Simulation summary

compound	space group	case	theory	remark	calculated band gap [eV]	expt.
CuPdSn	I4/mmm	-	HSE06	-	0.0	-
rocksalt tantalum carbide	Fm-3m	-	HSE06	-	0.0	-
Mg2YSi2	I4/mmm	-	HSE06	-	0.0	-
Ba2Ca2Mg3Cd	Cmm2	2/2 SL	r²SCAN	-	0.0	-
PNBr2	Cmc21	-	evGW@r²SCAN	-	7.0	-
FePtCo2Mn8	Pm	-	PBEsol	doubtful	0.0	-
PbSeS	P21212	2/2 SL	HSE06	-	1.1	-
Sb2SSe2	-	two-dimensional crystal, bilayer, parallel stacking, Se over S	HSE03	-	0.6	-
SiS2	-	sheet, two layers, parallel, S over S	HSE12s	-	2.2	-
MgAlGaSe4	P222	1/1 SL	PBEsol	-	1.4	-
tricopper silicide	Pmmn	-	r²SCAN	-	0.0	-
Na2TiCrSe4	P2/m	-	PBEsol+SOC	-	0.0	-
CuHg2BSe4	I-4	-	r²SCAN	doubtful: the gap is so narrow that the bands may be crossed or inverted	0.0	-
TiSnS4	Imma	1/1 SL	PBEsol	-	0.0	-
NbIrSi	F-43m	-	N12-SX	-	1.2	-
Ga2RuIr	Fm-3m	-	optB88-vdW	-	0.0	-
MgTaPtAu	P4/mmm	2/2 SL	TPSS	-	0.0	-
HfNbSeSTe2	P3m1	2/2 SL	r²SCAN+rVV10	-	0.0	-
Ca2SnPbAsP	Pm	2/2 SL	LDA	-	0.0	-
TiSnO4	Pca21	2/2 SL	HSE06	-	4.4	-
MnRuAs4	P2/m	-	HSE06	-	0.0	-
A15 Ta3Sb	-	-	WC	-	0.0	band gap 0 eV (A15, a metal, no gap)
Hf2RhAu3	P4mm	-	r²SCAN	-	0.0	-
Ba2MoWO8	P2/c	2 + 2 superlattice	PBEsol	-	4.1	-